[LAK on r²SCAN geometries] amorphous InGaZnO4 (cooled at 270 K/ps), H atom (neighbours Ga at 1.71 Å (which has 3 O), Zn at 1.76 Å (3 O); nearest O at 2.60 and 2.73 Å) at an O vacancy holding one H (charge 0; as H on metal; the missing O was bonded to 1 In, 1 Ga and 2 Zn; nearest metals Ga at 1.8 Å, Zn at 2.1 Å, In at 2.4 Å, Zn at 2.6 Å and Ga at 2.6 Å) (remark: a learned potential made the glass; this form is never the stable one in HSE06): s-orbital spin population in the atom's PAW sphere = 0.006 electrons